DFT results

* hexagonal gallium nitride, interstitial Rh, charge 0, spin 1/2, about C1 symmetry, nucleus: Ga with 4 N at 1.91 to 1.95 Å, 4.16 Å from the atom with the most spin: DFT-HSE06 (remark: the isotropic part lacks core polarization) principal value of A(⁶⁹Ga) closest to zero 60.9 MHz, ⁶⁹Ga principal hyperfine coupling constant (second largest in magnitude) 60.9 MHz, ⁶⁹Ga A-tensor eigenvalue of largest magnitude 75.9 MHz